Calculated properties

- TiN (100), bare, diethylzinc adsorbed on a full inhibitor layer of butanethiol (bound by BuSH → C4H9S* + ½ H2; 5.6 per nm²), less one molecule per cell,, 1.78 nm² cell: optB88-vdW//r2SCAN+rVV10 (remark: not checked against measurements; the reference layer relaxed to a lower form) molecular E_ads, negative for exothermic adsorption -0.64 eV
- amorphous HfO2 with 6.7 OH per 100 Å² of surface, MoO2Cl2 adsorbed on a full inhibitor layer of bis(dimethylamino)dimethylsilane (bound by SiMe2(NMe2)2 + H* → SiC4H12N* + C2H7N; 1.7 per nm²), 1.19 nm² cell: r2SCAN+rVV10 (remark: not checked against measurements; includes a rearrangement of the surface; one patch of a glass that a learned potential made) molecular E_ads, negative for exothermic adsorption -1.68 eV